harmonic transition-state theory on rev-vdW-DF2 predicts that the reaction Sc(MeCp)3* → Sc(MeCp)2* + (MeCp)* on Al/Sc-terminated Al3Sc(111) precovered with 6.9 CH3 per nm² (surface cell area 2.03 nm²) (remark: this method missed its lab check on clean surfaces' barriers; only an estimate, as no saddle converged; may be too fast, as any rise to the separated fragments isn't counted) has a log10(kf/s⁻¹) at 200 °C of -7.2, a log10(kf/s⁻¹) at 300 °C of -3.8, a log10(kf/s⁻¹) at 400 °C of -1.4 and a log₁₀ of the reaction probability per gas-surface collision at 300 °C, without blocking by the layer of -18.0.

r²SCAN gives an extra Rh atom in organosilicate glass (SiCOH) with CH2 as a quarter of its bridges (charge -1, mean over cells' lowest sites) (remark: the glass is a bond-switching model) an electrons lost by Rh according to Bader charge analysis of -0.21 e and a total magnetic moment of 0.0 μB.

r²SCAN predicts that the fluorine–vacancy complex (FO–VO) in romarchite (SnO) (charge state +1) has an atoms-in-molecules (AIM) charge of one oxygen atom 4.1 Å from the defect's center of -1.32 e, a mean QTAIM charge q(O) of 2 atoms 4.8 Å from the centre of the defect of -1.31 e and an atoms-in-molecules (AIM) charge of one oxygen atom 4.9 Å from the defect's center of -1.31 e.

PBEsol + defect scattering theory predicts that Cl at a vacancy of Al near Al on Sc's site in AlSc (Pm-3m, cubic) (remark: not checked against measurements; may not be converged with the cell's size; may depend on the cell's size) has a residual resistivity increase per at.% of defects, dilute limit of 53.7 μΩ cm per at.%.

RPBE on rescaled r²SCAN geometries predicts that a freestanding (10-11) thin film (t = 1.9 nm) of Re (P6_3/mmc, hexagonal) (18-atomic-layer slab, Re termination on both sides, each cut 0.35 Å above the adjacent layer, 300 K, current ∥ [11-2-3]) (remark: not checked against measurements) has a ballistic electrical conductance per unit transverse length of 16.1 G₀/nm, a Sharvin conductance per unit area of 0.652 ×10¹⁵ S/m², a ratio of ballistic conductance per cross-sectional area to that of the bulk of 0.472 and an electrical conductivity normalized to the bulk value for the same constant relaxation time of 0.224.

PBEsol at r²SCAN's lattice predicts that an aluminum substitutional on scandium (AlSc) in cubic Sc2O3 (q = +1, point group C1) has a d_min(Al–O) at the defect of 1.856 Å.

r²SCAN+rVV10 predicts that an O atom (bonded to C and Ti, and to Mo of the surface; one of 2 alike) of intact adsorbed Ti(OiPr)4 on pristine Mo(110) (at a coverage of 0.65/nm²) has an O–C bond length of 1.43 Å, an O–Ti bond length of 1.93 Å, an adsorbate–surface O–Mo bond length of 2.14 Å and a height along the surface normal, measured from the adsorbate-free slab's topmost heavy atom of 2.3 Å.

HSE predicts that an arsenic interstitial (As_i) in ordered inverse spinel SnZn2O4 (P4_122, tetragonal) (remark: a lower state may be missing; the guest may have taken a host atom's site; an unsure finite-size correction; the host's gap may be too narrow; this method missed its lab check) has an E(5+/3+) - E_VBM of 1.70 eV and an E_CBM - E(5+/3+) of 1.61 eV.

r²SCAN predicts that the phosphorus–hydrogen complex (P_Si–H_i) in low quartz (SiO2) (total magnetization (μB): 1 for q = -1, 0 for q = -2, metastable minimum for q = -2) (remark: one charge is never the lowest (negative U); the pair isn't bound at some charges; this method missed its lab check) has an E(-/2-) - E_VBM of 6.55 eV and an E_CBM - E(-/2-) of 0.06 eV.

DD-PBE0 on HSE06 geometries gives the chlorine–iron complex (ClO–FeGa) in beta-Ga2O3 (C2/m, monoclinic) (charge +1, spin 5/2, on the O site with 3 Ga at a mean 1.91 Å and the Ga site with 6 O at a mean 2.00 Å, about C1 symmetry, nucleus: O with 3 Ga at 1.88 to 2.04 Å and 1 Fe at 2.13 Å, 2.13 Å from the atom with the most spin) an isotropic ¹⁷O hyperfine constant A_iso of -9.43 MHz, an axial component of the ¹⁷O hyperfine tensor, (A∥ − A_iso)/2 of -2.48 MHz, an e²qQ/h for ¹⁷O of -2.09 MHz and a Voronoi spin population of the atom of 0.072 electrons.

r²SCAN predicts that an extra Ge atom in amorphous Ta50Si20N30 (relaxed from the largest voids, mean over sites) (remark: a learned potential made the glass) has a Bader effective charge of Ge at its stable site, positive for electron loss of -0.66 e, a volume enclosed by the zero-flux surfaces around Ge at its equilibrium site of 18.0 Å³, a magnetic moment on Ge at its relaxed site of 0 μB and a separation of the germanium atom from its closest neighbor in the relaxed state of 2.48 Å.

PBEsol (partly with r²SCAN force constants) + T-matrix and Boltzmann transport gives Ti on Ga's site in zinc-blende GaAs (F-43m) (charge -1, 2 unpaired electrons, no free-carrier scattering, 1e20 defects/cm³) (remark: the same calculation in r2SCAN missed its lab check on dopants that give free carriers; the defect's scattering is probably a little low; leaves out scattering by the defect's spin or reorientation; from a small supercell, whose images affect the defect strongly; the force constants are rough; sensitive to a small gap between the defect's levels) an avg. phonon-defect relaxation rate 1/τ_def (f = 0.5 THz) of 0.094 ns⁻¹, an avg. phonon-defect relaxation rate 1/τ_def (f = 1 THz) of 2.3 ns⁻¹, an avg. phonon-defect relaxation rate 1/τ_def (f = 1.5 THz) of 36 ns⁻¹, an avg. phonon-defect relaxation rate 1/τ_def (f = 2 THz) of 80 ns⁻¹, an avg. phonon-defect relaxation rate 1/τ_def (f = 3 THz) of 43 ns⁻¹ and an avg. phonon-defect relaxation rate 1/τ_def (f = 4 THz) of 3.9 ns⁻¹.

optB88-vdW//rev-vdW-DF2 gives the reaction Mo(N(CH3)2)4* → Mo(N(CH3)2)3* + N(CH3)2* on Mo/Si-terminated tetragonal MoSi2(110) (remark: this method puts whole depositions too far uphill) a reaction energy with each species adsorbed separately of -0.62 eV.

PBEsol ΔSCF on r²SCAN+rVV10 geometries predicts that a Cl atom (bonded to Nb, and to 2 Ru of the surface) of intact adsorbed NbCl5 on (2×2)-O_hcp/Ru(0001) at θ_O = 0.25 (at a coverage of 0.99/nm²) (remark: not checked against measurements) has a ΔEB(Cl 2p3/2) + Φ(adsorbate-free surface), relative to the average over 5 Cl bonded to Nb in gaseous NbCl5 of -1.67 eV.

RPBE predicts that an As dangling bond with mixed Al/Ga/In back bonds (one of each) near the As-terminated In0.5Ga0.5As(001)/Al2O3 interface (1.1 Å into the In0.5Ga0.5As from interface 1, the upper As-terminated (001) face of In0.5Ga0.5As against Al2O3, total charge 0, reaction: among the atoms of As• + NH3, a step that breaks As-As and N-H and forms As-H and As-N) (remark: one path at one site in one model; a more direct path may be much lower; not checked against measurements) has a forward activation energy of 1.04 eV and a reverse reaction barrier of 0.31 eV.

HSE gives B adatom on free-standing monolayer 2H-MoSe2 (remark: the same atoms are lower as another defect; not checked against measurements) a binding energy of the free neutral atom to the sheet (positive if bound) of 2.59 eV.